Compound & Theory & Remark & Result & experiment \\
\hline
interface of Ba$_{0.5}$Sr$_{0.5}$Hf$_{0.75}$Sn$_{0.25}$O$_3$ with Bi$_{0.5}$La$_{0.5}$LuO$_3$ (substrate: Ba$_{0.5}$Sr$_{0.5}$Hf$_{0.75}$Sn$_{0.25}$O$_3$(001)) & a dielectric-dependent hybrid + SOC & this method failed a lab check: barrier for electrons & conduction-band edge of the second layer above that of the first layer -1.129 eV & - \\
interface of GaAs with AlAs (substrate: Al$_{0.5}$Ga$_{0.5}$As(001)) & HSE06 + SOC & - & conduction-band edge of the second layer above that of the first layer 0.100 eV; valence-band edge of the first layer above that of the second layer 0.594 eV; theoretical E$_g$(first layer) 1.288 eV; theoretical E$_g$(second layer) 1.982 eV & the interface of AlAs with GaAs: valence band offset = 0.4 eV (GaAs's edge is the higher, XPS); the interface of GaAs with AlAs: conduction band offset = 0.29 eV (AlAs's edge is the higher, 300 K) \\
interface of InSb$_{0.4375}$P$_{0.5625}$ with InAs (substrate: InAs(001)) & HSE06 + SOC & - & conduction-band edge of the second layer above that of the first layer -0.468 eV; valence-band edge of the first layer above that of the second layer 0.255 eV; theoretical E$_g$(first layer) 0.513 eV; theoretical E$_g$(second layer) 0.300 eV & - \\
interface of ZnTe with CdSe (substrate: GaSb(001)) & HSE06 + SOC & - & conduction-band edge of the second layer above that of the first layer -1.348 eV; valence-band edge of the first layer above that of the second layer 0.777 eV; theoretical E$_g$(first layer) 1.959 eV; theoretical E$_g$(second layer) 1.388 eV & the interface of ZnTe with CdSe: conduction band offset = 1.35 eV (ZnTe's edge is the higher, film), valence band offset = 0.7 eV (ZnTe's edge is the higher, derived from conduction offset and gaps) \\
ZnS0.3125Se0.5Te0.1875/ZnS0.25Se0.75 on GaAs(001) & HSE06 + SOC & - & conduction-band edge of the second layer above that of the first layer 0.002 eV; valence-band edge of the first layer above that of the second layer 0.306 eV; theoretical E$_g$(first layer) 2.115 eV; theoretical E$_g$(second layer) 2.423 eV & - \\
interface of Sn$_{0.03125}$Si$_{0.96875}$ with Ge$_{0.5625}$Si$_{0.4375}$ (substrate: Si(001)) & HSE06 + SOC & - & conduction-band edge of the second layer above that of the first layer 0.209 eV; valence-band edge of the first layer above that of the second layer -0.447 eV; theoretical E$_g$(first layer) 0.971 eV; theoretical E$_g$(second layer) 0.733 eV & - \\
interface of In$_{0.9375}$Al$_{0.0625}$As$_{0.5}$P$_{0.25}$Sb$_{0.25}$ with InAs$_{0.0625}$P$_{0.6875}$Sb$_{0.25}$ (substrate: InAs(001)) & HSE06 + SOC & - & conduction-band edge of the second layer above that of the first layer 0.153 eV; valence-band edge of the first layer above that of the second layer 0.131 eV; theoretical E$_g$(first layer) 0.338 eV; theoretical E$_g$(second layer) 0.622 eV & - \\
interface of Cd$_{0.4375}$Hg$_{0.5625}$Te with MgTe (substrate: CdTe(001)) & HSE06 + SOC & - & conduction-band edge of the second layer above that of the first layer 1.686 eV; valence-band edge of the first layer above that of the second layer 0.933 eV; theoretical E$_g$(first layer) 0.315 eV; theoretical E$_g$(second layer) 2.935 eV & - \\
SrZr0.25Ti0.75O3/K0.5Na0.5SbO3 on K0.5Na0.5SbO3(001) & a dielectric-dependent hybrid + SOC & this method failed a lab check: barrier for electrons & conduction-band edge of the second layer above that of the first layer -1.988 eV & - \\
interface of PbZrO$_3$ with SrSnO$_3$ (substrate: PbZrO$_3$(001)) & a dielectric-dependent hybrid + SOC & this method failed a lab check: barrier for electrons & conduction-band edge of the second layer above that of the first layer -0.959 eV & - \\
interface of GaSb$_{0.9375}$As$_{0.0625}$ with AlSb (substrate: InP$_{0.5625}$Sb$_{0.4375}$(001)) & HSE06 + SOC & - & conduction-band edge of the second layer above that of the first layer 0.666 eV; valence-band edge of the first layer above that of the second layer 0.506 eV; theoretical E$_g$(first layer) 0.370 eV; theoretical E$_g$(second layer) 1.541 eV & - \\
interface of Mg$_{0.0625}$Cd$_{0.9375}$S with ZnTe$_{0.6875}$S$_{0.3125}$ (substrate: InP(001)) & HSE06 + SOC & - & conduction-band edge of the second layer above that of the first layer 0.817 eV; valence-band edge of the first layer above that of the second layer -1.267 eV; theoretical E$_g$(first layer) 2.203 eV; theoretical E$_g$(second layer) 1.752 eV & - \\
interface of Na$_{0.5}$K$_{0.5}$TaO$_3$ with KTaO$_3$ (substrate: SrTiO$_3$(001)) & a dielectric-dependent hybrid + SOC & this method failed a lab check: barrier for electrons & conduction-band edge of the second layer above that of the first layer -0.173 eV & - \\
interface of Al$_{0.125}$Ga$_{0.875}$As$_{0.1875}$Sb$_{0.8125}$ with Al$_{0.8125}$In$_{0.1875}$As (substrate: InP(001)) & HSE06 + SOC & - & conduction-band edge of the second layer above that of the first layer -0.075 eV; valence-band edge of the first layer above that of the second layer 1.025 eV; theoretical E$_g$(first layer) 0.803 eV; theoretical E$_g$(second layer) 1.753 eV & - \\
interface of Mg$_{0.0625}$Cd$_{0.9375}$S with Ga$_{0.5625}$In$_{0.4375}$As (substrate: InP(110)) & HSE06 + SOC & this method failed a lab check: barrier for electrons & conduction-band edge of the second layer above that of the first layer -0.117 eV & - \\
interface of Al$_{0.0625}$In$_{0.9375}$As with Ga$_{0.6875}$Al$_{0.3125}$Sb (substrate: GaSb(001)) & HSE06 + SOC & - & conduction-band edge of the second layer above that of the first layer 1.108 eV; valence-band edge of the first layer above that of the second layer -0.483 eV; theoretical E$_g$(first layer) 0.359 eV; theoretical E$_g$(second layer) 0.984 eV & - \\